Simulation summary

crystal	symmetry	theory	result
ZnAg₃Sr₄	Pmm2	DFT (r2SCAN)	ħω_p 3.69 eV; rms band velocity at the Fermi level 5.41 ×10⁵ m/s; ρ0λ product 21.5 ×10⁻¹⁶ Ω m²; minimum plasma frequency 3.09 eV; maximum plasma frequency 4.41 eV; product of bulk resistivity and mean free path (ρ0λ) along the optimal axis 15.7 ×10⁻¹⁶ Ω m²
KNa3MoO5	C2/m	r²SCAN+SOC	hole-band spin splitting 0.00 meV; coefficient α of the SOC-induced valence-band spin splitting 0.00 eV Å; conduction band spin-splitting energy 0.00 meV; conduction-band spin-splitting constant α 0.00 eV Å